DFT (PBE) run on CdZnGa4O8 [F-43m], -1.2% biaxial strain in the (110) plane finished: computed energy gap = 2.1 eV
DFT (PBE) run on rhombohedral thallium indium vanadium oxide TlInV2O6 [R3] finished: computed energy gap = 1.8 eV
PW91 run on cubic columbium carbide, with the lattice vectors of NbN finished: computed energy gap = 0.0 eV; vs experimental value: unstrained NbC (NaCl type, Fm-3m): band gap 0 eV (a metal, no gap)
HSE06@PBE run on rhombohedral zinc hafnium tin oxide Zn2HfSnO6 [R3] finished: computed energy gap = 4.3 eV
WC run on AlBNAs [Pmm2], at 4 GPa finished: computed energy gap = 0.0 eV
DFT (PBE) run on TiTaNbRu3 [Amm2] finished: computed energy gap = 0.0 eV
DFT (PBEsol) run on orthorhombic iron cobalt boride FeCoB2 [Pmn21], ε_biax = +1.5% in the (010) plane finished: computed energy gap = 0.0 eV
DFT (r2SCAN) run on orthorhombic Ba1 Hf1 Mg1 O6 Zr1 [Pmmm] finished: computed energy gap = 2.7 eV